Simulation summary

Within LAK on r2SCAN geometries, a Zn atom (bonded to 5 O; 2.84 Å from the defect) at interstitial H (charge -1; as H on metal; nearest metals Zn at 1.6 Å, Ga at 2.0 Å, Zn at 2.2 Å, Zn at 2.8 Å and Ga at 2.9 Å) in melt-quenched amorphous InGaZnO₄ (quench rate 3 K/ps) (remark: such values missed their lab check; a learned potential made the glass; usually not the lowest form at this charge) is found to have a ⁶⁷Zn NQCC (C_Q) of 17.4 MHz. A Zn atom (bonded to 4 O; 3.54 Å from the defect) at interstitial H (charge -1; as H on metal; nearest metals In at 1.8 Å, In at 2.0 Å, In at 2.9 Å, In at 2.9 Å and In at 3.0 Å) in amorphous In-Zn mixed oxide with a molar In-to-Zn ratio of 1:1 was studied in LAK on r2SCAN geometries (remark: such values missed their lab check; a learned potential made the glass; usually not the lowest form at this charge; the sign means little, as η is near 1), where its ⁶⁷Zn NQCC (C_Q) equals 14.9 MHz.